Ru(0001) with hcp-site O at one-quarter-monolayer coverage in a (2×2) arrangement, band of the Hf-N stretch of N bonded to two C and Hf (mixed with the torsion of CH3 bonded to N; the lower in wavenumber of 2 such; one mode per cell) at the reacting site after the step Hf(NMe2)4 → Hf(NMe2)3* + NMe2*, lateral cell size 1.0 nm² by r2SCAN+rVV10 (remark: such values missed their lab check in r2SCAN+rVV10; the product may have lower forms) -> ω_harm 320 1/cm, harmonic wavenumber after deuteration (H → D) 289 1/cm
Mo(110) (clean), band of the C-H stretch of CH2 bonded to two Mo and O (the higher in wavenumber of 2 such; one mode per cell) at the reacting site after the step OMe* → H2C=O* + H* (earlier: OMe is adsorbed alone), lateral cell size 1.1 nm² by rev-vdW-DF2 (remark: such values missed their lab check in r2SCAN+rVV10; the product may have lower forms) -> ω_harm 2938 1/cm
bare monoclinic HfO2(-111), band of the rock of CH3 bonded to Si (the 2nd highest in wavenumber of 3 such; one mode per cell) at the reacting site after the step SiMe2(NMe2)2 → SiMe2(NMe2)* + NMe2*, 1.3 nm² cell by GGA-PBEsol (remark: such values missed their lab check in r2SCAN+rVV10; the product may have lower forms) -> ω_harm 710 1/cm
α-Ge, pair made of substitutional Bi and substitutional S, at the measured lattice, charge -1, Cs symmetry, local vibrational mode: the highest of 2, an asymmetric Ge-S-Ge stretch by HSE -> ω_harm (64-site cell, 1 k-point) 391 1/cm
amorphous InGaZnO₄ surface carrying 6.9 × 10¹⁴ OH/cm², band of the Ga-O stretch of O bonded to Ga, In and Sn (mixed with the Sn-O stretch of O bonded to Ga, In and Sn; one mode per cell) at the reacting site before the step O-SnMe3* + H2O → O-SnMe2(OH)* + CH4 (earlier: SnMe4 binds at O-H and loses Me as CH4), lateral cell size 1.2 nm² by GGA-PBEsol (remark: such values missed their lab check in r2SCAN+rVV10; one small patch, and a learned potential made the glass) -> ω_harm 649 1/cm
hydroxylated α-Al₂O₃(0001) slab bearing 15.3 bridging OH per square nanometer of surface, band of the symmetric Mo-F stretch of F bonded to Mo (one mode per cell) at the reacting site before the step O-H* + (O)2MoF4* → (O)3MoF3* + HF (earlier: MoF6 binds at O-H and loses F as HF, then the grafted group loses F as HF to another O-H), lateral cell size 1.4 nm² by GGA-PBEsol (remark: such values missed their lab check in r2SCAN+rVV10; less sure, as it couples to atoms that were held) -> ω_harm 608 1/cm
hydroxylated α-cristobalite SiO₂(101) (single silanols, 4.9 OH/nm²), band of the antisymmetric Ga-O stretch of OH bonded to Ga (one mode per cell) at the reacting site before the step Ga-O-H* + HfCl4 → Ga-O-HfCl3* + HCl (earlier: GaMe3 binds at O-H and loses Me as CH4, then H2O replaces the grafted group's Me with OH, releasing CH4 (twice)), lateral cell size 1.6 nm² by GGA-PBEsol (remark: such values missed their lab check in r2SCAN+rVV10; another conformer than in r2SCAN+rVV10; less sure, as it couples to atoms that were held) -> ω_harm 654 1/cm
β-Si3N4(0001) with 6.0 NH2 and 6.0 NH per nm², band of the wag of NH2 bonded to Hf and Si (mixed with the twist of NH2 bonded to Hf and Si; the higher in wavenumber of 2 such; one mode per cell) at the reacting site before the step N-HfCl(NH2)2* + NH3 → N-Hf(NH2)3* + HCl (earlier: HfCl4 binds at N-H and loses Cl as HCl, then NH3 replaces the grafted group's Cl with NH2, releasing HCl (twice)), 1.5 nm² cell by r2SCAN+rVV10 (remark: such values missed their lab check in r2SCAN+rVV10) -> ω_harm 975 1/cm
hydroxylated m-ZrO₂(001) with 7.5 bridging OH/nm², band of the bend of OH bonded to two Zr (the highest in wavenumber of 4 such; 4 modes per cell), lateral cell size 1.1 nm² by HSE06-D3(BJ) (remark: such values missed their lab check in r2SCAN+rVV10) -> intensity-weighted ⟨ν̃_harm⟩ 1025 1/cm
Ir(111), with a quarter layer of O in fcc hollows (2×2), band of the skeletal bend at CH bonded to two C and Pt (mixed with the skeletal bend at C bonded to three C and Pt; one mode per cell) at the reacting site after the step Pt(MeCp)Me3 → C9H15Pt* + H* (Pt(MeCp)Me3 dissociates at a C-H bond of the ring's methyl), lateral cell size 1.0 nm² by rev-vdW-DF2 (remark: such values missed their lab check in r2SCAN+rVV10; the product may have lower forms) -> ω_harm 510 1/cm
4H-SiC in P63mc, P on Si's site next to a vacancy of Si, 4H polytype, charge -3, Cs symmetry, local vibrational mode: the 2nd highest of 3 found about its light atoms, mostly of atoms other than the defect's P, in a phonon gap by RPBE at r2SCAN's lattice (remark: its lab check passed, but had no case like this; the defect has a further local mode, which wasn't calculated) -> harmonic vibrational wavenumber 701 1/cm
cubic Y₂O₃ in Ia-3, pair made of a F dopant on an O site and a Si dopant on an Y site, charge -2, C1 symmetry, local vibrational mode: the highest of 2 found about its light atoms, mainly a stretch of O-Si by PBEsol at r2SCAN's lattice (remark: its lab check passed, but had no case like this; the structure may be metastable in r2SCAN) -> harmonic vibrational wavenumber 636 1/cm